compound; symmetry; system; method; remark; result
Cd4 S1 Se3; R3̄m; -; rev-vdW-DF2; doubtful; density of states within about 0.2 eV of the Fermi level 0.250 states/eV per atom
Al1 Pd1 Rh1 Zn1; P4mm; -; BEEF-vdW; -; "density of states within about 0.2 eV of the Fermi level 0.367 states/eV per atom; mean Fermi velocity 5.426 10⁵ m/s; Drude plasma energy (mean over directions) 5.292 eV; Drude plasma energy (in the basal plane) 5.518 eV; resistivity times mean free path, ρλ (mean over directions) 13.46 10⁻¹⁶ Ω m²; resistivity times mean free path, ρλ (in the basal plane) 12.52 10⁻¹⁶ Ω m²"
Ag1 Cu1 In2 Ni2; P3m1; biaxially strained by -2% in the (112̄0) plane; r²SCAN; -; "density of states within about 0.2 eV of the Fermi level 0.449 states/eV per atom; mean in-plane stress, positive in tension -4.160 GPa"
Ag1 Ga1 Sr2; Amm2; -; HSE; -; "density of states within about 0.2 eV of the Fermi level 0.693 states/eV per atom; mean Fermi velocity 4.719 10⁵ m/s"
diniobium nitride; P6₃/mmc; keeping the Mo₂N lattice; HSE; -; density of states within about 0.2 eV of the Fermi level 0.358 states/eV per atom
Hf2 N1 Zr1; Immm; -; PBEsol+SOC; -; density of states within about 0.2 eV of the Fermi level 0.698 states/eV per atom
Al5N2As3; R3m; -; rev-vdW-DF2; -; density of states within about 0.2 eV of the Fermi level 0.091 states/eV per atom
ZrRuNiGa; F-43m; -; r²SCAN; -; "density of states within about 0.2 eV of the Fermi level 0.700 states/eV per atom; mean Fermi velocity 3.606 10⁵ m/s; Drude plasma energy (mean over directions) 4.355 eV; resistivity times mean free path, ρλ (mean over directions) 10.23 10⁻¹⁶ Ω m²"
Ca1 Ga1 Ni2; R3̄m; -; rSCAN; -; "density of states within about 0.2 eV of the Fermi level 0.603 states/eV per atom; mean Fermi velocity 4.599 10⁵ m/s"
Au4 Hf1 Mg2 Zr1; P4/mmm; keeping the Mg₂HfZrRh₄ lattice; SCAN+rVV10; -; density of states within about 0.2 eV of the Fermi level 0.405 states/eV per atom
Al1 In2 Ir3; P4/mmm; biaxially strained by +3.6% in the (001) plane; GGA-PBEsol; -; "density of states within about 0.2 eV of the Fermi level 0.339 states/eV per atom; energy relative to the unstrained cell 28.66 meV/atom; mean in-plane stress, positive in tension 6.962 GPa"
Ba2SbBr; P4/mmm; -; AM05; -; "density of states within about 0.2 eV of the Fermi level 0.041 states/eV per atom; shear modulus (Hill average) 16.18 GPa; Young's modulus (Hill average) 40.78 GPa; elastic constant C11 46.18 GPa; elastic constant C12 25.70 GPa; elastic constant C13 4.96 GPa"
niobium metal; Fddd; -; r²SCAN; -; "density of states within about 0.2 eV of the Fermi level 1.086 states/eV per atom; mean Fermi velocity 5.555 10⁵ m/s; energy relative to the bcc structure 142.5 meV/atom"
Al1 Cu4 Y1; F4̄3m; keeping the ScCu₄Al lattice; GGA-PBEsol; -; "density of states within about 0.2 eV of the Fermi level 0.155 states/eV per atom; Drude plasma energy (mean over directions) 1.631 eV; resistivity times mean free path, ρλ (mean over directions) 68.71 10⁻¹⁶ Ω m²"
Au1 Ga1 Ni1 Sr1; R3m; -; HSE03; -; "density of states within about 0.2 eV of the Fermi level 0.476 states/eV per atom; mean Fermi velocity 6.956 10⁵ m/s"
Cu1 Hf1 In1 Ni1; F4̄3m; biaxially strained by -3% in the (001) plane, cell otherwise fixed; optB86b-vdW; -; "density of states within about 0.2 eV of the Fermi level 0.397 states/eV per atom; mean Fermi velocity 4.423 10⁵ m/s; energy relative to the unstrained cell 29.40 meV/atom; mean in-plane stress, positive in tension -10.78 GPa"
Al1 Ba1 Cu2; R3̄m; +2.25% [0001] uniaxial strain, lateral dimensions fixed; optB86b-vdW; -; "density of states within about 0.2 eV of the Fermi level 0.519 states/eV per atom; mean Fermi velocity 5.737 10⁵ m/s"
La1 Ni3 Rh2; Cmmm; -; GGA-PBEsol; -; "density of states within about 0.2 eV of the Fermi level 1.050 states/eV per atom; Drude plasma energy (mean over directions) 4.168 eV; resistivity times mean free path, ρλ (mean over directions) 9.378 10⁻¹⁶ Ω m²"
Ba2CaAu; P4/mmm; on the lattice of Ba2SrAu; AM05; -; "density of states within about 0.2 eV of the Fermi level 1.110 states/eV per atom; mean Fermi velocity 3.114 10⁵ m/s"
Se1 Sn1 Te1; P3̄m1; biaxially strained by +3% in the (0001) plane, cell otherwise fixed; HISS; doubtful; density of states within about 0.2 eV of the Fermi level 0.397 states/eV per atom
RuO2; P42/mnm; +1.8% shear strain between [110] and [001]; HSE12s; -; density of states within about 0.2 eV of the Fermi level 0.149 states/eV per atom
alpha-titanium; P6₃/mmc; biaxially strained by -1.2% in the (101̄0) plane; vdW-DF; -; "density of states within about 0.2 eV of the Fermi level 1.189 states/eV per atom; mean Fermi velocity 2.620 10⁵ m/s; energy relative to the unstrained cell 3.128 meV/atom; mean in-plane stress, positive in tension -2.152 GPa"
Co1 Ni1 Ru4; P4/mmm; -; HSE; -; density of states within about 0.2 eV of the Fermi level 0.804 states/eV per atom
Al4 Ca1 Rh1 Si2; P4/mmm; -; HSE12s; -; density of states within about 0.2 eV of the Fermi level 0.149 states/eV per atom
N1 Sn2 Zn1; C2/m; -; r²SCAN; -; "density of states within about 0.2 eV of the Fermi level 0.294 states/eV per atom; mean Fermi velocity 9.387 10⁵ m/s"
C1 In1 Ti2; R3m; -; vdW-DF2; -; "density of states within about 0.2 eV of the Fermi level 0.377 states/eV per atom; mean Fermi velocity 3.791 10⁵ m/s"
Bi1 Pb4; P3̄m1; -; GGA-PBEsol; -; density of states within about 0.2 eV of the Fermi level 0.573 states/eV per atom
C1 O1 Ta2; P3m1; keeping the Ta₂CN lattice; GGA-PBEsol; -; "density of states within about 0.2 eV of the Fermi level 0.173 states/eV per atom; mean Fermi velocity 3.660 10⁵ m/s; Drude plasma energy (mean over directions) 2.355 eV; Drude plasma energy (in the basal plane) 2.594 eV; Drude plasma energy (along c) 1.782 eV; resistivity times mean free path, ρλ (mean over directions) 43.37 10⁻¹⁶ Ω m²"
Nb1 O6 Sr2 Zr1; Pm; keeping the Sr₂ZrTiO₆ lattice; r²SCAN+rVV10; -; density of states within about 0.2 eV of the Fermi level 0.227 states/eV per atom
Hf2V2CN3; P4/mmm; -; r²SCAN; -; "density of states within about 0.2 eV of the Fermi level 0.344 states/eV per atom; spin polarisation near the Fermi level 36.59 %"
B2 Ge1 Mo4 Sn1; P6̄m2; -; HSEsol; -; density of states within about 0.2 eV of the Fermi level 0.365 states/eV per atom
eta-AuSn₄; Ccce; -; rVV10; -; density of states within about 0.2 eV of the Fermi level 0.452 states/eV per atom